DFT results

We ran harmonic transition-state theory on r²SCAN+rVV10//rev-vdW-DF2 on N<sub>2</sub>H<sub>4</sub>(ads) → 2 NH<sub>2</sub>(ads) on Mo(110) with 10.7 preadsorbed F atoms per nm² (1.12 nm² cell) (remark: the same calculation in rev-vdW-DF2 missed its lab check on clean surfaces' barriers; the layer has a lower arrangement that the search missed) and found that its log10 of the forward rate coefficient in s⁻¹ at 200 °C is 7.0, its log10 of the forward rate coefficient in s⁻¹ at 300 °C is 8.2, its log10 of the forward rate coefficient in s⁻¹ at 400 °C is 9.0 and its log10(k_rev/s⁻¹) at 300 °C, per site at unit coverages is -14.0.

We ran harmonic transition-state theory on RPBE//rev-vdW-DF2 on the reaction Ru(C6H6)(chd)* → Ru(chd)* + C6H6* on Ru(0001) precovered with 5.0 O per nm² (1.59 nm² cell, chd: 1,3-cyclohexadiene) (remark: DFT didn't follow the whole path; the saddle is mainly another motion than the bond's breaking; may be too fast, as any rise to the separated fragments isn't counted; the reactant is unbound in this method, so this means little) and found that its log10 of the forward rate coefficient in s⁻¹ at 200 °C is -5.0, its log10 of the forward rate coefficient in s⁻¹ at 300 °C is -2.0 and its log10 of the forward rate coefficient in s⁻¹ at 400 °C is 0.1.

We ran harmonic transition-state theory on rev-vdW-DF2 on the reaction Rh(EtCp)(cod)* → Rh(cyclo[CH2CH2CHCHCH2CHCHCH])(EtCp)* + H* on Rh(111) (cod: 1,5-cyclooctadiene) (remark: this method missed its lab check on barriers) and found that its log10 of the forward rate coefficient in s⁻¹ at 200 °C is 7.1, its log10 of the forward rate coefficient in s⁻¹ at 300 °C is 8.1, its log10 of the forward rate coefficient in s⁻¹ at 400 °C is 8.8, its log10(k_rev/s⁻¹) at 300 °C, per site at unit coverages is -7.9 and its log₁₀ of the surface reaction probability per collision from the gas phase at 300 °C is 0.0.

When the reaction SiH3* → SiH2* + H* on Si-terminated C49-TiSi2(021) (axes a < c < b) is calculated with harmonic transition-state theory on optB88-vdW//rev-vdW-DF2 (remark: the same calculation in rev-vdW-DF2 missed its lab check on barriers), the log10 of the forward rate coefficient in s⁻¹ at 200 °C is 7.6, the log10 of the forward rate coefficient in s⁻¹ at 300 °C is 8.6, the log10 of the forward rate coefficient in s⁻¹ at 400 °C is 9.2 and the log10(k_rev/s⁻¹) at 300 °C, per site at unit coverages is 8.9.

When Mo(NH2)Br2*-to-Mo(HBr)(NH)Br* conversion on Mo/N-terminated beta-Mo2N(001) is calculated with harmonic transition-state theory on RPBE//rev-vdW-DF2 (remark: only an estimate, as no saddle converged), the log10 of the forward rate coefficient in s⁻¹ at 200 °C is -5.4, the log10 of the forward rate coefficient in s⁻¹ at 300 °C is -2.0 and the log10 of the forward rate coefficient in s⁻¹ at 400 °C is 0.3.

When the reaction BH3* + F* → BH2* + HF* on Ir(211) is calculated with harmonic transition-state theory on optB88-vdW//rev-vdW-DF2 (remark: the same calculation in rev-vdW-DF2 missed its lab check on barriers; an earlier saddle may be higher), the base-10 logarithm of the per-site forward rate constant in s⁻¹ at 200 °C and unit coverages is 7.3, the base-10 logarithm of the per-site forward rate constant in s⁻¹ at 300 °C and unit coverages is 8.4, the base-10 logarithm of the per-site forward rate constant in s⁻¹ at 400 °C and unit coverages is 9.2 and the log10(k_rev/s⁻¹) at 300 °C, per site at unit coverages is 8.2.

When hydrogen transfer from adsorbed CHCHCHCHCH to the Si-terminated (10-11) surface of hexagonal MoSi2 to form adsorbed CHCHCHCCH is calculated with harmonic transition-state theory on rev-vdW-DF2 (remark: this method missed its lab check on barriers), the log10 of the forward rate coefficient in s⁻¹ at 200 °C is 4.6, the log10 of the forward rate coefficient in s⁻¹ at 300 °C is 6.1, the log10 of the forward rate coefficient in s⁻¹ at 400 °C is 7.1 and the log10(k_rev/s⁻¹) at 300 °C, per site at unit coverages is 3.2.

When CH3O* dissociation to CH3* + O* on Si-terminated PtSi(011) (cell axes ordered b < a < c) is calculated with harmonic transition-state theory on r²SCAN+rVV10//rev-vdW-DF2 (remark: the same calculation in rev-vdW-DF2 missed its lab check on barriers), the log10 of the forward rate coefficient in s⁻¹ at 200 °C is -11.5, the log10 of the forward rate coefficient in s⁻¹ at 300 °C is -7.3 and the log10 of the forward rate coefficient in s⁻¹ at 400 °C is -4.4.